First-principles data

* a 3-atom Co cluster on bare RuO2(110), lowest form found, unreacted with the surface: r2SCAN+rVV10 (remark: this method missed its lab check; rests on an intact structure that is metastable against reacting with the surface; the slab's magnetism may be an artefact; the reference is hcp Co, though this method puts fcc lower) E/atom above the bulk metal 0.96 eV
* Co2/Rh(111), lowest form found, unreacted with the surface: r2SCAN+rVV10 (remark: this method missed its lab check; the slab's magnetism may be an artefact; the reference is hcp Co, though this method puts fcc lower) E/atom above the bulk metal 0.94 eV
* supported Ru cluster of 2 atoms on α-SiO2(101) (cristobalite) with 4.9 single SiOH/nm², lowest form found, unreacted with the surface: rev-vdW-DF2 (remark: the same calculation in r2SCAN+rVV10 missed its lab check; rests on an intact structure that is metastable against reacting with the surface) E/atom above the bulk metal 4.71 eV, average binding energy per atom of the supported cluster, free-atom reference (positive = bound) 2.45 eV
* cluster of 2 W atoms on the 2×1-reconstructed Si(100) surface with one H adsorbed on each dimer atom, lowest form found, including any reaction with the surface: GGA-PBEsol (remark: the same calculation in r2SCAN+rVV10 missed its lab check; it reacts with the surface, and a lower structure may well be missing) E/atom above the bulk metal 2.78 eV, average binding energy per atom of the supported cluster, free-atom reference (positive = bound) 6.36 eV